DFT results

[rev-vdW-DF2] sublimation Os2(C5HF6N2)2(CO)6(s) → Os2(C5HF6N2)2(CO)6(g) (C5HF6N2 has SMILES FC(F)(F)c1cc(C(F)(F)F)[n-]n1), molecular crystal, space group P-421m, Z = 2 in the primitive cell (remark: this method missed its lab check on differences between like compounds; this functional's sublimation energies depend on the pseudopotentials): sublimation energy at 0 K without ZPE = 123.4 kJ mol⁻¹, enthalpy change on sublimation at 298 K = 118.7 kJ mol⁻¹, negative of the intermolecular lattice energy = 127.5 kJ mol⁻¹, conformational energy change from the in-crystal to the relaxed gas-phase geometry = -4.1 kJ mol⁻¹